Computed values

| formula | system | method | remark | quadrupole coupling C_Q of ¹⁷O [MHz] |
|---|---|---|---|---|
| amorphous InGaZnO4 of low density (5.24 g/cm³) | O atom (bonded to 2 In and 1 Ga; 2.99 Å from the defect) at an O vacancy (charge 0; the missing O was bonded to 2 In and 2 Zn; nearest metals In at 1.5 Å, Zn at 2.3 Å, In at 2.3 Å, Zn at 3.3 Å and Ga at 3.4 Å) | LAK on r2SCAN geometries | such values missed their lab check; a learned potential made the glass | 4.95 |